Calculated properties

We ran B3LYP-D4/C-PCM on the seventh transition state in the aqueous oxidation of the Cd-Te bond of Cd(OH)(H2O)2-TeH (a cluster model of CdTe) by H2O2 (3 further explicit waters, etchant at 1 mol/L, multistep oxidation; at this point: Cd-O forms and Cd-Te breaks) and found that its d(Cd–Te) for the bond to the leaving group is 2.878 Å, its modulus of the imaginary frequency ωi is 70 cm⁻¹, its forming Cd–O bond distance is 2.569 Å and its entering group–reaction centre–leaving group angle is 49 degrees.